HfO₂ (polar orthorhombic Pca2₁) doped with Sr on 3.12% of the cation sublattice and charge-balanced by vacancies on 1.56% of O sites, uniform switching through the tetragonal structure, (111) film, ε_biax = -3%, one quasirandom Hf₃₁SrO₆₃ cell
functional: r2SCAN+rVV10
remark: the tetragonal structure is no minimum here, so the path may pass by others
cell volume per cation at the saddle point: 32.79 Å3
theoretical Eg (at the transition state): 3.99 eV

wurtzite-structure Al₀.₆₇Sc₀.₃₃N with 8.33% of its cation sites occupied by La, stress-free, single Al₂₈Sc₁₆La₄N₄₈ special quasirandom structure, collective polarization reversal through the hexagonal-BN-like intermediate
functional: r2SCAN+rVV10
cell volume per cation at the saddle point: 23.67 Å3
c/a ratio at the transition state: 1.257
theoretical Eg (at the transition state): 1.59 eV

Ce-doped o-ZrO₂ (Pca2₁) at 12.5% of the cation sites, with the dopants layered in successive adjacent cation planes perpendicular to b, stress-free Zr₂₈Ce₄O₆₄ supercell, uniform ferroelectric switching through the tetragonal phase
functional: r2SCAN+rVV10
cell volume per cation at the saddle point: 34.83 Å3
theoretical Eg (at the transition state): 2.50 eV

orthorhombic antipolar HfO₂ (space group No. 61, Pbca) containing barium on 3.12% of its cation sites and charge-balancing oxygen vacancies on 1.56% of its O sites, coherent with the (111) plane of the polar phase at +2% biaxial strain, in its own most stable orientation, one SQS supercell (Hf₃₁BaO₆₃)
functional: r2SCAN+rVV10
volume per cation: 34.20 Å3
mean in-plane stress (tensile positive): 7.8 GPa

tetragonal P42/nmc HfO₂ with La substituting 6.25% of the cation sites and charge-compensating vacancies on 1.56% of the O sites, coherent with the (111) plane of the polar phase at -1% biaxial strain, in its own most stable orientation, one SQS supercell (Hf₃₀La₂O₆₃)
functional: r2SCAN+rVV10
remark: the tetragonal cell is distorted, and is tetragonal only on average
volume per cation: 33.53 Å3
mean in-plane stress (tensile positive): -1.9 GPa

monoclinic (P21/c) HfO2 with Si on 6.25% of the cation sites, clamped to the polar phase's (001) plane at 0% biaxial strain, in its own lowest orientation, one quasi-random Hf30Si2O64 cell
functional: r2SCAN+rVV10
volume per cation: 33.45 Å3
mean in-plane stress (tensile positive): -6.4 GPa

wurtzite-structure AlN with 16.7% of its cation sites occupied by Sc, (0001) film, -1% biaxial strain, one Al₄₀Sc₈N₄₈ SQS
functional: r2SCAN+rVV10
volume per cation: 21.63 Å3
c-to-a ratio: 1.601
average internal cell parameter u, in units of c: 0.3832
mean in-plane stress (tensile positive): -4.1 GPa

planar-constrained hexagonal h-Al₀.₇₅Sc₀.₂₅N with 2.08% of the cations replaced by Y, zero stress, one Al₃₅Sc₁₂YN₄₈ special quasirandom structure (SQS)
functional: r2SCAN+rVV10
volume per cation: 21.49 Å3
c-to-a ratio: 1.252

cation-codoped polar orthorhombic Hf₀.₅Zr₀.₅O₂ containing Lu (12.5% of cation sites) and Nb (12.5% of cation sites), fully relaxed at zero stress, one Hf₁₂Zr₁₂Lu₄Nb₄O₆₄ special quasirandom structure, uniform switching path that exchanges the polar and spacer layers
functional: r2SCAN+rVV10
remark: another path to the same state is lower
cell volume per cation at the saddle point: 35.91 Å3
theoretical Eg (at the transition state): 3.86 eV

layered hexagonal AlN (layers constrained to be planar) co-doped with 2.08% Be on the cation sublattice and 2.08% O on the anion sublattice, zero stress, one Al₄₇BeN₄₇O special quasirandom structure (SQS)
functional: r2SCAN+rVV10
volume per cation: 19.30 Å3
c-to-a ratio: 1.256

antipolar orthorhombic (Pbca) HfO2 with Mg on 3.12% of the cation sites and compensating vacancies on 1.56% of the O sites, clamped to the polar phase's (111) plane at -1% biaxial strain, in its own lowest orientation, one quasi-random Hf31MgO63 cell
functional: r2SCAN+rVV10
volume per cation: 32.64 Å3
mean in-plane stress (tensile positive): -2.7 GPa

polar orthorhombic (Pca21) ZrO2 with V on 12.5% of the cation sites and compensating vacancies on 3.12% of the cation sites, stress-free, one quasi-random Zr27V4O64 cell, lowest unconstrained path found for polarization reversal in 32 formula units
functional: r2SCAN+rVV10
cell volume per cation at the saddle point: 33.86 Å3
theoretical Eg (at the transition state): 2.04 eV

polar orthorhombic (Pca21) Hf0.5Zr0.5O2 with Al on 6.25% of the cation sites and compensating vacancies on 1.56% of the O sites, clamped to the polar phase's (001) plane at +3% biaxial strain, in its own lowest orientation, one quasi-random Hf15Zr15Al2O63 cell
functional: r2SCAN+rVV10
volume per cation: 34.42 Å3
mean in-plane stress (tensile positive): 7.4 GPa

polar orthorhombic (Pca2_1) Hf₀.₅Zr₀.₅O₂, Si on 3.12% of cation sites, uncompensated O vacancies on 1.56% of O sites, zero stress, one Zr₁₆Hf₁₅SiO₆₃ SQS supercell, coherent switching, oxygen moving across the cation planes, Pbcm pathway
functional: r2SCAN+rVV10
cell volume per cation at the saddle point: 32.80 Å3
theoretical Eg (at the transition state): 3.10 eV

ZrO₂ (polar orthorhombic Pca2₁) doped with Mg on 3.12% of the cation sublattice and charge-balanced by vacancies on 1.56% of O sites, uniform switching through the tetragonal structure, (001) film, ε_biax = -3%, one quasirandom Zr₃₁MgO₆₃ cell
functional: r2SCAN+rVV10
cell volume per cation at the saddle point: 32.48 Å3
theoretical Eg (at the transition state): 4.23 eV

polar orthorhombic HfO₂ whose cation sites are 6.25% Al and 6.25% Y, with 3.12% of the O sites vacant to compensate, zero stress, one Hf₂₈Al₂Y₂O₆₂ SQS supercell, coherent switching, oxygen moving across the cation planes, Pbcm pathway
functional: r2SCAN+rVV10
remark: the polar phase is strongly distorted
cell volume per cation at the saddle point: 32.61 Å3
theoretical Eg (at the transition state): 3.90 eV

cerium-doped ZrO₂, antipolar orthorhombic phase (Pbca), dopant concentration 6.25% of cation sites, coherent with the (001) plane of the polar phase at -2% biaxial strain, in its own most stable orientation, one SQS supercell (Zr₃₀Ce₂O₆₄)
functional: r2SCAN+rVV10
volume per cation: 34.14 Å3
mean in-plane stress (tensile positive): 0.1 GPa

HfO₂ (polar orthorhombic Pca2₁) doped with Y on 6.25% of the cation sublattice and charge-balanced by vacancies on 1.56% of O sites, no applied stress, one quasirandom Hf₃₀Y₂O₆₃ supercell, single-domain homogeneous reversal by way of the T phase (P4_2/nmc)
functional: r2SCAN+rVV10
remark: the tetragonal structure is distorted
cell volume per cation at the saddle point: 33.51 Å3
theoretical Eg (at the transition state): 4.38 eV

layered hexagonal (held flat) AlN with B on 25% of the cation sites, with the dopants filling adjacent basal planes in turn, stress-free, Al36B12N48 cell
functional: r2SCAN+rVV10
volume per cation: 18.84 Å3
c-to-a ratio: 1.246

planar-constrained hexagonal h-Al₀.₇₅Sc₀.₂₅N with 16.7% of the cations replaced by La, epitaxially strained to the (0001) plane of the wurtzite phase at -1% biaxial strain, single Al₂₈Sc₁₂La₈N₄₈ SQS
functional: r2SCAN+rVV10
volume per cation: 24.76 Å3
c-to-a ratio: 1.548
mean in-plane stress (tensile positive): -14.3 GPa

wurtzite-type AlN with magnesium substituted on 8.33% and tantalum on 4.17% of the cation sites, stress-free, single Al₄₂Mg₄Ta₂N₄₈ special quasirandom structure, collective polarization reversal through the hexagonal-BN-like intermediate
functional: r2SCAN+rVV10
cell volume per cation at the saddle point: 20.23 Å3
c/a ratio at the transition state: 1.307
theoretical Eg (at the transition state): 2.08 eV

planar-constrained hexagonal h-AlN with 27.1% of the cations replaced by Sc, zero stress, one Al₃₅Sc₁₃N₄₈ special quasirandom structure (SQS)
functional: r2SCAN+rVV10
volume per cation: 21.34 Å3
c-to-a ratio: 1.250

tetragonal P42/nmc HfO₂ with Sc substituting 6.25% of the cation sites and charge-compensating vacancies on 1.56% of the O sites, coherent with the (111) plane of the polar phase at -1% biaxial strain, in its own most stable orientation, one SQS supercell (Hf₃₀Sc₂O₆₃)
functional: r2SCAN+rVV10
remark: the tetragonal cell is distorted, and is tetragonal only on average
volume per cation: 33.08 Å3
mean in-plane stress (tensile positive): 0.6 GPa

rock salt GaN with Mg on 8.33% of the cation sites and O on 8.33% of the anion sites, stress-free, one quasi-random Ga44Mg4N44O4 cell
functional: r2SCAN+rVV10
volume per cation: 18.73 Å3

tetragonal (P42/nmc) HfO2 with Gd on 6.25% of the cation sites and compensating vacancies on 1.56% of the O sites, clamped to the polar phase's (001) plane at +3% biaxial strain, in its own lowest orientation, one quasi-random Hf30Gd2O63 cell
functional: r2SCAN+rVV10
remark: the tetragonal cell is distorted, and is tetragonal only on average
volume per cation: 35.35 Å3
mean in-plane stress (tensile positive): 5.6 GPa

wurtzite-type GaN with scandium on 41.7% of the cation sites, filling adjoining basal planes sequentially, Ga₂₈Sc₂₀N₄₈ supercell, zero stress
functional: r2SCAN+rVV10
volume per cation: 25.08 Å3
c-to-a ratio: 1.601
average internal cell parameter u, in units of c: 0.3816

wurtzite GaN with Sb on 16.7% of the cation sites, stress-free, one quasi-random Ga40Sb8N48 cell
functional: r2SCAN+rVV10
volume per cation: 24.15 Å3
c-to-a ratio: 1.615
average internal cell parameter u, in units of c: 0.3717

silicon-doped Hf₀.₅Zr₀.₅O₂, antipolar orthorhombic phase (Pbca), dopant concentration 6.25% of cation sites, coherent with the (111) plane of the polar phase at +2% biaxial strain, in its own most stable orientation, one SQS supercell (Hf₁₅Zr₁₅Si₂O₆₄)
functional: r2SCAN+rVV10
volume per cation: 33.87 Å3
mean in-plane stress (tensile positive): 8.3 GPa

polar orthorhombic (Pca21) Hf0.5Zr0.5O2 with Mg on 3.12% of the cation sites and W on 3.12% of the cation sites, stress-free, one quasi-random Hf15Zr15MgWO64 cell
functional: r2SCAN+rVV10
volume per cation: 33.36 Å3
average anion off-centring along the polar direction, relative to the fluorite sites: 0.282 Å

wurtzite GaN with Ca on 25% of the cation sites and Si on 25% of the cation sites, stress-free, one quasi-random Ga24Ca12Si12N48 cell, uniform polarization reversal through the layered hexagonal structure
functional: r2SCAN+rVV10
cell volume per cation at the saddle point: 24.13 Å3
c/a ratio at the transition state: 1.427
theoretical Eg (at the transition state): 1.18 eV

Pca2₁ Hf₀.₅Zr₀.₅O₂ with 3.12% Ge on the cation sites, no applied stress, one quasirandom Zr₁₆Hf₁₅GeO₆₄ supercell, single-domain homogeneous reversal by way of the T phase (P4_2/nmc)
functional: r2SCAN+rVV10
cell volume per cation at the saddle point: 33.57 Å3
theoretical Eg (at the transition state): 4.77 eV

Hf₀.₅Zr₀.₅O₂ (polar orthorhombic Pca2₁) doped with Co on 3.12% of the cation sublattice and charge-balanced by vacancies on 1.56% of O sites, σ = 0, Zr₁₆Hf₁₅CoO₆₃ SQS (one configuration), lowest path found for P reversal of 32 f.u., no constraint on the path
functional: r2SCAN+rVV10
cell volume per cation at the saddle point: 33.42 Å3
theoretical Eg (at the transition state): 2.31 eV